Computed values

boron nitride (BN) (F-43m), C<sub>N</sub>–S<sub>N</sub> center, charge +1, spin 1/2, about Cs symmetry, nucleus: B with 2 N at 1.52 Å, 1 C at 1.57 Å and 1 S at 1.81 Å, 1.57 Å from the atom with the most spin | HSE06 hybrid DFT (remark: in a test radical the isotropic part was over 25% off the all-electron value) | principal ¹¹B hyperfine coupling constant of smallest magnitude 9.66 MHz | principal ¹¹B hyperfine coupling constant with the second-largest absolute value 10.9 MHz | principal ¹¹B hyperfine coupling constant with the largest absolute value 27.5 MHz | core-polarization contribution to the ¹¹B isotropic hyperfine coupling constant -3.87 MHz